La2PdAl2 [C2/m], (110) surface, 8.4 Å film
functional: rev-vdW-DF2
D(E) averaged from about 0.2 eV below to about 0.2 eV above EF: 0.811 states/eV per atom

Ni7Fe2 [P-62m], Cu-for-Fe substitution (CuFe), 1-in-6 replacement
functional: DFT-PBEsol
D(E) averaged from about 0.4 eV below to about 0.4 eV above EF: 1.152 states/eV per atom
spin polarization ratio near the Fermi energy: -49.83 %
total spin moment ms of the cell: 25.74 μ_B
highest spin magnetic moment among all atomic sites: 2.681 μ_B

Al2Ga3InN6 [C2], (100) slab, slab thickness = 4.8 Å
functional: optPBE-vdW
E_vac − E_VBM: 5.71 eV

Al4PtSi [R-3m]
functional: DFT-r2SCAN
formation enthalpy: -0.49 eV/atom

Ca4Cu [Cc], Ag substituting for Cu, 1 in 6
functional: DFT-PBEsol
substitution energy: -0.62 eV

InAu5Ca4 [P4/mmm], (110) slab, slab thickness = 10.1 Å
functional: DFT-r2SCAN
remark: doubtful
D(E) averaged from about 0.2 eV below to about 0.2 eV above EF: 0.645 states/eV per atom

MoW2Ge2Si4 [I4mm], neutral W on the Ge site (WGe) (next to 4 Mo, 5 Si and 1 W), 36-atom simulation cell
functional: DFT-HSE06
D(E) averaged from about 0.4 eV below to about 0.4 eV above EF: 0.196 states/eV per atom

AlIr4, (100) thin film, thickness ≈ 9 Å, indexed as {310} in the underlying cubic cell
functional: HSE12s
D(E) averaged from about 0.2 eV below to about 0.2 eV above EF: 0.528 states/eV per atom

CdBaS2O8 [P-1]
functional: DFT-PBEsol
volume: 13.4 Å³ per atom

AlInPd4La2 [P-3m1], (10-10) slab, slab thickness = 3.9 Å
functional: DFT-r2SCAN
specific surface energy: 1.38 J/m^2

Mo6IrCu [Pm-3], neutral Mo-on-Ir antisite, 32-atom cell
functional: DFT-PBEsol
D(E) averaged from about 0.4 eV below to about 0.4 eV above EF: 0.929 states/eV per atom

HfZr5C3O2 [Cm]
functional: DFT-HSE06
D(E) averaged from about 0.4 eV below to about 0.4 eV above EF: 0.234 states/eV per atom
enthalpy of mixing ΔH_mix from the C2/m end members Zr6C3O2 and Hf6C3O2: -3.282 meV per atom